Computed values

Within PET-OMAD-S+D3(BJ) (machine-learned potential), Ga2B4As3Sb3 (P3m1) is found to have an elastic constant C44 of 47.28 GPa, a Poisson's ratio (Hill average) of 0.248, a Vickers hardness (empirical estimate) of 8.562 GPa, a longitudinal speed of sound in a polycrystal of 5.356 km/s, a transverse speed of sound in a polycrystal of 3.100 km/s and an elastic Debye temperature of 390.0 K.